[r2SCAN meta-GGA] W (tungsten) (Pm-3n), F at a vacancy trap site, energetically most favorable W site, F adjacent to 3 W: d_min(F-W) = 2.10 Å, F offset from the closest perfect-lattice W position (a vacancy) = 1.00 Å